Simulation summary

We ran DFT (r2SCAN) on CaBiS2Br [C2/m] ((010)-plane biaxial strain: +1%) and found that its lattice parameter a is 13.56 Å, its lattice parameter b is 4.043 Å, its c is 10.23 Å, its calculated density is 4.656 g cm⁻³, its nearest-neighbor distance averaged over all atoms is 2.718 Å and its d_min(Br–first shell) is 2.867 Å.